First-principles data

Within LDA, rhombohedral SnHfS4 in No. 160 is found to have an enthalpy of formation of -0.86 eV atom⁻¹.
Within rev-vdW-DF2, cubic RhZnSn in No. 216 is found to have an enthalpy of formation of -0.28 eV atom⁻¹.
tetragonal Ti2Ni3Al in No. 123 was studied in RPA@PBEsol (remark: doubtful: it includes the strain energy of another functional's geometry), where its enthalpy of formation equals -0.43 eV atom⁻¹.
Within LDA, tetragonal ordered MgGe0.5Si0.5N2 in No. 82 (remark: doubtful: it includes the strain energy of another functional's geometry) is found to have an enthalpy of formation of -1.14 eV atom⁻¹.
Within AM05, tetragonal La6Zn4AlSn in No. 139 (remark: doubtful: it includes the strain energy of another functional's geometry) is found to have an enthalpy of formation of -0.32 eV atom⁻¹.
Within PBEsol, rhombohedral ordered In0.6Ga0.4P in No. 160 is found to have an enthalpy of formation of -0.26 eV atom⁻¹.
hexagonal Ta3C2Si in No. 194 was studied in r²SCAN, where its enthalpy of formation equals -0.61 eV atom⁻¹.
Within GAM, rhombohedral YRhH6 in No. 166 is found to have an enthalpy of formation of -0.11 eV atom⁻¹.